First-principles data

| compound | symmetry | method | remark | E_mix (ref. TaNS and TaNSe, both P4/nmm) [meV/atom] |
|---|---|---|---|---|
| Ta2N2SeS | P4mm | PBE | doubtful: it includes the strain energy of another functional's geometry | 9.424 |